As measured, HgTe (F-43m) has a longitudinal speed of sound of 2.76 km/s (298 K) and a Debye temperature of 141 K (sphalerite). HgTe (F-43m) was studied in GGA-PBEsol, where its polycrystalline longitudinal sound velocity equals 2.780 km/s, its shear sound speed (polycrystalline) equals 1.345 km/s and its θD from the mean sound velocity equals 138.1 K.

Experimentally, PbSe (Fm-3m) has a formation enthalpy of -99.997 kJ/mol. Within LDA, PbSe (Cmcm) is found to have a ΔEf of -0.48 eV/atom.